monoclinic barium erbium silver sulfide BaErAgS3 (C2/m, monoclinic) by r2SCANh => static dielectric constant 15.4
orthorhombic barium copper selenide BaCu3Se3 (Immm, orthorhombic) by r2SCAN => calculated band gap 0.00 eV
Mn4Fe3Al (Fmmm) by r2SCAN => shear modulus 75 GPa, Young's modulus 187 GPa
monoclinic Al7BN8 (Cm, monoclinic) by HSE06 => calculated band gap 5.06 eV
tetragonal intermetallic SrAg12 (I4/mmm, tetragonal) by r2SCAN => shear modulus 23 GPa, Young's modulus 63 GPa
orthorhombic hafnium osmium silicide HfOsSi (Ima2, orthorhombic) by r2SCAN => ratio of the second-greatest to the greatest of the three principal plasma energies 0.47, share of sunlight that a flat surface absorbs 50 %, transmittance of daylight through a film 200 nm thick 0.00 %, plasmonic quality −ε1/ε2 at 555 nm 0.00, reflectance at 555 nm 48 %, contrast of the reflectance between polarisations at 555 nm 2 points
tetragonal hafnium zirconium silicide Hf2ZrSi2 (P4/mbm, tetragonal) by r2SCAN, from the elastic constants => longitudinal sound speed of a polycrystal 5.48 km/s, shear sound speed of a polycrystal 3.28 km/s, Debye temperature from the elastic constants 409 K
(011) orthorhombic silver cadmium aluminum telluride AgCdAlTe3 surface (C222, orthorhombic) by r2SCAN => surface energy 0.30 J/m2
tetragonal Ga4SnSb2Se (I-42m, tetragonal) by r2SCAN+rVV10 => lowest optical vibration at Γ 55 cm⁻¹, highest vibration at Γ, with the longitudinal shift 240 cm⁻¹, mean frequency of the polar vibrations 167 cm⁻¹
tetragonal BeCdSi2P4 (I-4, tetragonal) by HSE06 => calculated least direct gap 2.07 eV, calculated band gap with spin-orbit coupling 2.01 eV, density 3.32 g/cm³, energy above competing phases 51 meV/atom
Li5Ag (C2/m) by PBEsol => volume 17.2 Å³/atom
monoclinic LaCrAsO6 (Cc, monoclinic) by Boltzmann equation in r2SCAN+U => share of the lattice thermal conductivity that is tunnelling between modes at 300 K by the Boltzmann equation in r2SCAN+U 11.86 %, mean width of the phonons, as a share of their frequency, in r2SCAN+U at 300 K 2.4 %
CuCr2O4 (I41/amd), temperature: 300, grain: 20, mass of: Cu, mass: 16.0 by Boltzmann equation in r2SCAN+U, with Cu's mass set to 16 => mean width of the phonons, as a share of their frequency, at 300 K by the Boltzmann equation in r2SCAN+U, with one element's mass changed 2.98 %, share of the lattice thermal conductivity that is tunnelling between modes at 300 K by the Boltzmann equation in r2SCAN+U, with one element's mass changed 5.33 %, share of the heat-carrying phonons' scattering that is by four-phonon collisions at 300 K by the Boltzmann equation in r2SCAN+U, with one element's mass changed 9.8 %, free path beyond which half of the heat is carried at 300 K by the Boltzmann equation in r2SCAN+U, with one element's mass changed 67.5 nm
FeAl2Se4 (P-3m1), (0001) surface by r2SCAN+rVV10 => ionization potential 4.26 eV
Sc4HfN5 (I4/mmm) by r2SCAN => formation energy -2.17 eV/atom
trigonal Ge3TeSe2 (P3m1, trigonal) by r2SCANh => volume 25.2 Å³/atom
cubic intermetallic ErPdCu4 (F-43m, cubic) by r2SCAN => phonon-limited resistivity at 300 K along the best direction in r2SCAN, with any correction for spin-orbit coupling 16.45 μΩ cm
trigonal magnesium zinc phosphide Mg2ZnP2 (P3m1, trigonal), gap: G0W0, wavelength: 633, pitch: 285, height: 316 by Meep, on r2SCAN with the gap of G₀W₀@r2SCAN => efficiency of a flat lens's zone at 633 nm 78.3 %
RbGaI3 (P21/c) by r2SCAN => shear modulus 3 GPa, Young's modulus 8 GPa
hexagonal intermetallic ScCu3Al2 (P6_3/mmc, hexagonal) by r2SCAN => magnetic moment 0.00 μB/atom
orthorhombic intermetallic ScPdZn (Cmcm, orthorhombic) by r2SCAN => formation energy -0.74 eV/atom
tetragonal magnesium cadmium zinc sulfide Mg2CdZnS4 (I-42m, tetragonal) by Boltzmann equation in the hybrid HSE06 => share of the lattice thermal conductivity that is tunnelling between modes at 300 K by the Boltzmann equation in HSE06 1.25 %, ratio of the best direction's lattice thermal conductivity to the worst's at 300 K by the Boltzmann equation in HSE06 1.33, lattice thermal conductivity in its worst direction at 300 K by the Boltzmann equation in HSE06 8.66 W/(m K), mean width of the phonons, as a share of their frequency, at 300 K by the Boltzmann equation in HSE06 1.12 %, mean lattice thermal conductivity at 300 K by the Boltzmann equation in HSE06 10.58 W/(m K), mean lattice thermal conductivity in HSE06 at 300 K in grains of 20 nm 2.62 W/(m K)
hexagonal Zr2GeTe (P6_3/mmc, hexagonal), spin-orbit: if heavy by the Boltzmann equation for a metal (on r2SCAN's electron-phonon coupling, with PBEsol's spin-orbit correction) => phonon-limited resistivity at 300 K in r2SCAN, with any correction for spin-orbit coupling 33.24 μΩ cm, phonon-limited resistivity at 300 K along the best direction in r2SCAN, with any correction for spin-orbit coupling 30.06 μΩ cm, ratio of the highest to the lowest resistivity by direction in r2SCAN, with any correction for spin-orbit coupling 1.40, mean free path of electrons at 300 K in r2SCAN, with any correction for spin-orbit coupling 13.0 nm, Drude lifetime of the electrons at 300 K in r2SCAN, with any correction for spin-orbit coupling 26.2 fs, resistivity at 300 K of a square wire 8 nm wide in r2SCAN, with any correction for spin-orbit coupling 66.7 μΩ cm
(0001) trigonal PbAlIO6 surface (P312, trigonal) by r2SCAN+rVV10 (remark: may be polar) => surface energy 1.54 J/m2
(10-12) hexagonal scandium silicide Sc5Si3 surface (P6_3/mcm, hexagonal) by r2SCAN => work function 3.72 eV
triclinic Na5Mn3Sb2O10 (P1, triclinic) by r2SCAN+U => density 4.72 g/cm³, energy above competing phases 68 meV/atom
Li3OBr antiperovskite, temperature: 300 by r2SCAN => lattice thermal conductivity in its best direction at 300 K by the Boltzmann equation in r2SCAN 5.10 W/(m K), mean lattice thermal conductivity with one isotope of each element at 300 K by the Boltzmann equation in r2SCAN 5.20 W/(m K), share of the heat-carrying phonons' scattering that is by four-phonon collisions at 300 K by the Boltzmann equation in r2SCAN 15.4 %, free path beyond which half of the heat is carried at 300 K by the Boltzmann equation in r2SCAN 18.7 nm, lattice thermal conductivity along a at 300 K by the Boltzmann equation in r2SCAN 5.10 W/(m K), lattice thermal conductivity along b at 300 K by the Boltzmann equation in r2SCAN 5.10 W/(m K)
orthorhombic Sc4Sb3Te (Cmmm, orthorhombic) by r2SCAN+rVV10 => calculated band gap 0.00 eV
Zn4TeS3 (Pmn21), temperature: 600, bands: hse06, carriers: holes, doping: 19 by phonons at Γ and the response to a field (r2SCAN+rVV10) => static permittivity, as AMSET was given it 9.1, polar phonon's effective energy 38 meV
HfGe2 (P6222) by r2SCAN => shear modulus 95 GPa, Young's modulus 227 GPa
CaF2-type NiSi2 by PBEsol => calculated band gap 0.00 eV
hexagonal intermetallic ZrNi2Be3 (P6/mmm, hexagonal) by r2SCAN+rVV10 => volume 11.1 Å³/atom